Calculated properties

Within r2SCAN+rVV10, a (10-13) slab of TiAuAl in P63/mmc, no. 194 is found to have a surface energy γ of 1.81 J/m2.
A (101) slab of CdZnGe2P4 in I-4, no. 82 was studied in r2SCAN meta-GGA, where its surface energy γ equals 0.79 J/m2.
Within r2SCAN meta-GGA, a (14-50) slab of Ca4Mg3 in R-3, no. 148 is found to have a surface energy γ of 0.59 J/m2.
A (132) slab of Sr2La2O5 in Cmcm, no. 63 was studied in r2SCAN+rVV10, where its surface energy γ equals 0.97 J/m2.
A (013) slab of Pb2AuI7 in P-1, no. 2 was studied in r2SCAN+rVV10, where its surface energy γ equals 0.28 J/m2.
A (01-18) slab of CdAlBiTe in R3m, no. 160 was studied in r2SCAN meta-GGA, where its surface energy γ equals 0.37 J/m2.
Within r2SCAN meta-GGA, a (01-12) slab of trigonal rubidium hexafluorogermanate is found to have a surface energy γ of 0.20 J/m2.
Within r2SCAN meta-GGA, the (110) surface of CuGaTeS in I212121 is found to have a surface energy γ of 0.36 J/m2.
Within r2SCAN meta-GGA, a (100) slab of sarcopside-type iron(II) orthophosphate is found to have a surface energy γ of 0.51 J/m2.
Within DFT (PBEsol), a (01-15) slab of Y2Co3Si in R-3m, no. 166 (spin polarisation off) is found to have a surface energy γ of 1.66 J/m2.
A (001) slab of Y2Ga3Al3(BO3)8 in P1, no. 1 was studied in r2SCAN meta-GGA, where its surface energy γ equals 0.92 J/m2.
A (112) slab of B16As8P7N in I-4, no. 82 was studied in r2SCAN meta-GGA (remark: may be polar), where its surface energy γ equals 1.89 J/m2.